1. BaZn2V2O8 [P-3], (10-11) surface, outermost layer O, subsurface Zn: r²SCAN outward relaxation of surface O atoms relative to the slab center -0.19 Å
2. Ti2AlO [P63/mmc], dilute Bi impurity: r²SCAN (remark: it replaces Al; with a chemical potential of -0.72 eV for the replaced atom) E_sol relative to the pure solute element 0.66 eV
3. Mn3Pd5 [Cmmm], (221) surface, outermost layer Mn3Pd5, subsurface Mn3Pd5: r²SCAN γ_surf 1.56 J/m^2
4. Fe2Rh4ZnGa [P4/mmm], (001) surface, outermost layer a half layer of FeZn, subsurface 2 Rh: r²SCAN mean tensile surface stress (τ11 + τ22)/2 2.3 N/m
5. CaV2O6 [C2/m], N(O) center, site 4i at 0.25 0 0.4: r2SCAN with HSE06 band edges (remark: further charges may be stable) (+3/+2) level relative to the valence band maximum 1.15 eV, (+3/+2) level's depth below the conduction band minimum 3.36 eV, (+2/0) level relative to the valence band maximum 1.32 eV, (+2/0) level's depth below the conduction band minimum 3.19 eV, (0/−1) level relative to the valence band maximum 2.28 eV, (0/−1) level's depth below the conduction band minimum 2.22 eV
6. YSc2In3Te6 [C2/m], (001) surface, ending in half a plane of In over 3 Te: r2SCAN+rVV10 outward relaxation of surface In atoms relative to the slab center -0.32 Å
7. MgGa2SiAs4 [I-42m], (110) surface, outermost layer MgSiAs2, subsurface As, from the bulk band edges: HSE electron affinity 3.79 eV
8. In2Si2O7 [C2/m], P on Si's site: r2SCAN with HSE06 band edges (+1/0) level relative to the valence band maximum 4.64 eV, (+1/0) level's depth below the conduction band minimum 0.07 eV